{"formula": "orthorhombic BeAg₂SiO₄", "sg": "C222, No. 21", "case": "temperature: 300", "xc": "Boltzmann equation in PET-MAD, on a structure that the potential relaxed and DFT didn't", "share of the lattice thermal conductivity that is tunnelling between modes at 300 K by the Boltzmann equation in a learned potential [%]": 2, "share of the heat-carrying phonons' scattering that is by four-phonon collisions at 300 K by the Boltzmann equation in a learned potential [%]": 9, "free path beyond which half of the heat is carried at 300 K by the Boltzmann equation in a learned potential [nm]": 30.5}
{"formula": "cubic AlGaPt", "sg": "F4̄3m, No. 216", "xc": "PBE", "formation energy [eV/atom]": -0.73}
{"formula": "NaBiSe2", "sg": "R-3m", "case": "temperature: 300, doping: 20", "xc": "r2SCAN's bands with HSE06's correction to the gap (with spin-orbit coupling)", "calculated band gap with spin-orbit coupling, negative for an overlap [eV]": 1.10}
{"formula": "cubic CdLi₂Ge", "sg": "F4̄3m, No. 216", "case": "(110) surface plane", "xc": "r2SCAN", "work function [eV]": 2.08}
{"formula": "hexagonal GaHoO₃", "sg": "P6₃cm, No. 185", "xc": "HSE06", "remark": "4f levels left out", "calculated least direct gap [eV]": 4.78}
{"formula": "monoclinic AuAgK₂Te₂", "sg": "P2/m, No. 10", "xc": "r2SCAN+rVV10", "volume [Å³/atom]": 33.2}
{"formula": "LiZn12", "sg": "I4/mmm", "xc": "a learned potential, quasi-harmonic to first order, on a structure that the potential relaxed and DFT didn't", "mean linear thermal expansion at 300 K by a learned potential [10⁻⁶/K]": 27.3, "mean Grüneisen parameter at 300 K by a learned potential": 2.13, "thermal pressure coefficient at 300 K by a learned potential [MPa/K]": 5.49, "thermal expansion along a at 300 K by a learned potential [10⁻⁶/K]": 29.9, "thermal expansion along b at 300 K by a learned potential [10⁻⁶/K]": 29.9, "thermal expansion along c at 300 K by a learned potential [10⁻⁶/K]": 22.1}
{"formula": "tetragonal AlNa₄Ge", "sg": "P4/nmm, No. 129", "xc": "PBEsol", "formation energy [eV/atom]": -0.09}
{"formula": "tetragonal Sn₂InCa", "sg": "P4/mmm, No. 123", "xc": "PBEsol with the coupling to phonons", "Sommerfeld coefficient γ [mJ/(mol K²)]": 8.30}
{"formula": "monoclinic NbCl₄", "sg": "C2/m, No. 12", "xc": "r2SCAN, of the electrons alone", "birefringence": 0.526, "refractive index": 2.075}
{"formula": "tetragonal Rh₂BaSi₂", "sg": "I4/mmm, No. 139", "xc": "PBEsol", "magnetic moment [μB/atom]": 0.00}
{"formula": "tetragonal Fe₈N", "sg": "I4/mmm, No. 139", "xc": "PBE", "lowest plasma frequency of any direction [eV]": 3.42, "highest plasma frequency of any direction [eV]": 3.92, "root-mean-square Fermi velocity [10⁵ m/s]": 2.90, "resistivity times mean free path [10⁻¹⁶ Ω m²]": 12.0, "resistivity times mean free path, along the best axis [10⁻¹⁶ Ω m²]": 10.3, "resistivity times mean free path, along the worst axis [10⁻¹⁶ Ω m²]": 13.1}